Calculated properties

## clean c-TaN(100) with a distorted structure, surface Ta atom (bonded to 5 N, and to O of the adsorbate; 0.1 Å below the adsorbate-free surface's top heavy atom) beside reacted N2O (split into N2 (on Ta) and O (on Ta)), at a coverage of 0.65/nm²
r²SCAN+rVV10 results
remark: the thin slab distorts; the surface is metastable, as it has a lower form; other products may be lower
shortest Ta-N bond distance: 2.20 Å
Ta-N bond length (max): 2.66 Å
Ta–O bond length to the adsorbate: 1.72 Å